{"compound": "Ba2TmNbO6", "space_group": "Fm-3m", "system": "F on O's site", "method": "r²SCAN with HSE06 band edges", "remark": "further charges may be stable", "unpaired electrons (charge +1)": 0.00, "unpaired electrons (charge 0)": 1}
{"compound": "KSnO(PO4)", "space_group": "Pna21", "system": "Al on Sn's site, site 4a at 0.25 0.75 0.8", "method": "r²SCAN with HSE06 band edges", "unpaired electrons (charge +1)": 0.00, "unpaired electrons (charge 0)": 1, "unpaired electrons (charge -1)": 0.00}
{"compound": "Mg2TaN3", "space_group": "C2/m", "system": "C on N's site, site 4i at 0.23 0 0.74", "method": "r²SCAN with HSE06 band edges", "remark": "further charges may be stable", "unpaired electrons (charge 0)": 1, "unpaired electrons (charge -1)": 0.00}
{"compound": "Bi4V2O11", "space_group": "Cm, #8", "system": "fluorine atom occupying an oxygen lattice site, 4b (0.32, 0.25, 0.71)", "method": "r²SCAN with HSE06 band edges", "remark": "further charges may be stable; The perfect crystal gains by a distortion that a defect or a carrier set off in another calculation, so it is probably unstable at 0 K, and these numbers are for the undistorted form", "unpaired electrons (charge +1)": 0.00, "unpaired electrons (charge 0)": 1}
{"compound": "BaSi2O2N2", "space_group": "Pbcn, #60", "system": "oxygen vacancy", "method": "r²SCAN with HSE06 band edges", "remark": "further charges may be stable", "unpaired electrons (charge +2)": 0.00, "unpaired electrons (charge +1)": 1, "unpaired electrons (charge 0)": 0.00}
{"compound": "2H-MoS2", "space_group": "P63/mmc", "system": "Ba on Mo's site", "method": "r²SCAN+rVV10 with HSE06 band edges", "remark": "further charges may be stable", "unpaired electrons (charge +1)": 1, "unpaired electrons (charge 0)": 0.00}
{"compound": "Hf3O3N2", "space_group": "Cm, #8", "system": "oxygen vacancy, crystallographic site 2a located at 0.81, 0, 0.32", "method": "r²SCAN with HSE06 band edges", "remark": "further charges may be stable", "unpaired electrons (charge +2)": 0.00, "unpaired electrons (charge +1)": 1, "unpaired electrons (charge 0)": 0.00}
{"compound": "CuCdAlTe3", "space_group": "Cm, #8", "system": "indium atom occupying a cadmium lattice site", "method": "r²SCAN+rVV10 with HSE06 band edges", "unpaired electrons (charge +1)": 0.00, "unpaired electrons (charge 0)": 1, "unpaired electrons (charge -1)": 0.00}
{"compound": "cubic yttrium oxide", "space_group": "Ia-3, #206", "system": "lanthanum atom occupying an yttrium lattice site, crystallographic site 8a located at 0, 0, 0", "method": "r²SCAN with HSE06 band edges", "unpaired electrons (charge 0)": 0.00, "unpaired electrons (charge -1)": 1}
{"compound": "Na5Pr4Si4O16F", "space_group": "I-4, #82", "system": "sodium vacancy, crystallographic site 2a located at 0, 0, 0", "method": "r²SCAN with HSE06 band edges", "remark": "further charges may be stable", "unpaired electrons (charge 0)": 1, "unpaired electrons (charge -1)": 0.00}
{"compound": "magnesium oxide", "system": "magnesium vacancy", "method": "r²SCAN with HSE06 band edges", "remark": "further charges may be stable", "unpaired electrons (charge -1)": 1, "unpaired electrons (charge -2)": 0.00}
{"compound": "ZnMoTeO6", "space_group": "P2_12_12, #18", "system": "fluorine atom occupying an oxygen lattice site, Wyckoff position 4c at (0.22, 0.67, 0.11)", "method": "r²SCAN+rVV10 with HSE06 band edges", "unpaired electrons (charge +1)": 0.00, "unpaired electrons (charge 0)": 1, "unpaired electrons (charge -1)": 0.00}
{"compound": "ErCuS2", "space_group": "Pnma, #62", "system": "nickel atom occupying a copper lattice site", "method": "r²SCAN with HSE06 band edges", "unpaired electrons (charge +1)": 2, "unpaired electrons (charge 0)": 1, "unpaired electrons (charge -1)": 0.00}
{"compound": "BaMgTe2", "space_group": "Pnma, #62", "system": "native tellurium interstitial", "method": "r²SCAN+rVV10 with HSE06 band edges", "remark": "further charges may be stable", "unpaired electrons (charge 0)": 0.00, "unpaired electrons (charge -1)": 1, "unpaired electrons (charge -2)": 0.00}
{"compound": "cesium scandium molybdate", "space_group": "P-3m1, #164", "system": "native oxygen interstitial", "method": "r²SCAN with HSE06 band edges", "unpaired electrons (charge +2)": 0.00, "unpaired electrons (charge +1)": 1, "unpaired electrons (charge 0)": 0.00, "unpaired electrons (charge -1)": 1, "unpaired electrons (charge -2)": 0.00}
{"compound": "CuCdGaS3", "space_group": "Cm", "system": "Cu vacancy", "method": "r²SCAN with HSE06 band edges", "remark": "further charges may be stable", "unpaired electrons (charge 0)": 1, "unpaired electrons (charge -1)": 0.00}
{"compound": "Cu2In2Te3S", "space_group": "C2, #5", "system": "indium vacancy", "method": "r²SCAN+rVV10 with HSE06 band edges", "unpaired electrons (charge -1)": 0.00, "unpaired electrons (charge -2)": 1, "unpaired electrons (charge -3)": 0.00}
{"compound": "ordered CdTe0.2S0.8", "space_group": "I-4m2, #119", "system": "native tellurium interstitial", "method": "r²SCAN+rVV10 with HSE06 band edges", "unpaired electrons (charge +2)": 0.00, "unpaired electrons (charge +1)": 1, "unpaired electrons (charge 0)": 0.00}
{"compound": "CaTa2O(P4O13)(P2O7)", "space_group": "C2/m, #12", "system": "titanium atom occupying a tantalum lattice site, Wyckoff position 4g (0, 0.24, 0)", "method": "r²SCAN with HSE06 band edges", "remark": "further charges may be stable", "unpaired electrons (charge 0)": 1, "unpaired electrons (charge -1)": 0.00}
{"compound": "K3NbSe4", "space_group": "Pnma, #62", "system": "fluorine atom occupying a selenium lattice site, 8d site (0.17, 0.57, 0.95)", "method": "r²SCAN+rVV10 with HSE06 band edges", "remark": "further charges may be stable", "unpaired electrons (charge +1)": 0.00, "unpaired electrons (charge 0)": 1}
{"compound": "ordered Mg0.5Hg0.5O", "space_group": "R-3m, #166", "system": "oxygen vacancy", "method": "r²SCAN with HSE06 band edges", "remark": "further charges may be stable", "unpaired electrons (charge +2)": 0.00, "unpaired electrons (charge +1)": 1, "unpaired electrons (charge 0)": 0.00}
{"compound": "SrMg3TiN4", "space_group": "I4_1/a, #88", "system": "titanium vacancy", "method": "r²SCAN with HSE06 band edges", "unpaired electrons (charge +4)": 0.00, "unpaired electrons (charge +3)": 1, "unpaired electrons (charge +2)": 0.00, "unpaired electrons (charge +1)": 1, "unpaired electrons (charge 0)": 0.00, "unpaired electrons (charge -1)": 3}
{"compound": "CsKZrS3", "space_group": "C2/c", "system": "K vacancy", "method": "r²SCAN+rVV10 with HSE06 band edges", "remark": "further charges may be stable", "unpaired electrons (charge +3)": 0.00, "unpaired electrons (charge +1)": 0.00, "unpaired electrons (charge 0)": 1, "unpaired electrons (charge -1)": 0.00}
{"compound": "Rb2Ag4S3", "space_group": "C2/m", "system": "P on S's site, site 4i at 0.03 0 0.77", "method": "r²SCAN with HSE06 band edges", "unpaired electrons (charge 0)": 1, "unpaired electrons (charge -1)": 0.00}
{"compound": "xenotime yttrium phosphate", "system": "hafnium atom occupying an yttrium lattice site", "method": "r²SCAN with HSE06 band edges", "unpaired electrons (charge +1)": 0.00, "unpaired electrons (charge 0)": 1, "unpaired electrons (charge -1)": 2}
{"compound": "SrAl2GeO6", "space_group": "C2/c", "system": "Mg on Al's site", "method": "r²SCAN with HSE06 band edges", "unpaired electrons (charge +1)": 0.00, "unpaired electrons (charge 0)": 1, "unpaired electrons (charge -1)": 0.00}
{"compound": "Sr2MgBiSb", "space_group": "Cmc21", "system": "Fe on Mg's site", "method": "r²SCAN+rVV10 with HSE06 band edges", "unpaired electrons (charge +1)": 5, "unpaired electrons (charge 0)": 4, "unpaired electrons (charge -1)": 3}
{"compound": "defect chalcopyrite zinc gallium selenide", "space_group": "I-4, #82", "system": "zinc antisite on the gallium site, 2b (0, 0, 0.5)", "method": "r²SCAN with HSE06 band edges", "remark": "further charges may be stable", "unpaired electrons (charge 0)": 1, "unpaired electrons (charge -1)": 0.00}
{"compound": "α-ZnP2", "space_group": "P43212", "system": "P vacancy, site 8b at 0.01 0.02 0.37", "method": "r²SCAN with HSE06 band edges", "unpaired electrons (charge +1)": 0.00, "unpaired electrons (charge 0)": 1, "unpaired electrons (charge -1)": 0.00}
{"compound": "Al4SnSe7", "space_group": "Pc, #7", "system": "native selenium interstitial", "method": "r²SCAN+rVV10 with HSE06 band edges", "unpaired electrons (charge +2)": 0.00, "unpaired electrons (charge 0)": 0.00, "unpaired electrons (charge -1)": 1, "unpaired electrons (charge -2)": 0.00}
{"compound": "BaZn2Si2O7", "space_group": "Cmcm", "system": "Al on Si's site", "method": "r²SCAN with HSE06 band edges", "remark": "further charges may be stable", "unpaired electrons (charge 0)": 1, "unpaired electrons (charge -1)": 0.00}
{"compound": "sillenite Bi12GeO20", "system": "germanium vacancy", "method": "r²SCAN with HSE06 band edges", "unpaired electrons (charge +3)": 1, "unpaired electrons (charge +2)": 0.00, "unpaired electrons (charge +1)": 1, "unpaired electrons (charge -4)": 0.00}